Calculated properties

When the Ag(Au) defect (14-fold site) in Au8Cu4Bi (#12) (1 in 16) is calculated with GGA-PBEsol, the substitution energy E_sub is -0.04 eV. When the Na(Ta) defect in rock-salt tantalum monocarbide (#225) (1 in 27) is calculated with mBEEF (remark: doubtful), the substitution energy E_sub is 2.54 eV. When the Zn(Sn) defect in cubic barium tin oxide (1 in 8) is calculated with r²SCAN, the unit cell dimension a is 4.133 angstrom, the ⟨d⟩ from the doped site to its 6 NNs is 2.103 angstrom and the volumetric strain based on volume per atom is 0.149 %. When ordered Cs1.5Li1.5As (#166) is calculated with HSE, the theoretical largest eigenvalue gap in the neighborhood of the Fermi level is 1.806 eV and the theoretical energy of the lowest unoccupied state relative to the highest occupied state is 1.806 eV.